Ga₈CoTi₂ (P4/mmm) | r²SCAN | mean atomic volume: 15.1 Å³/atom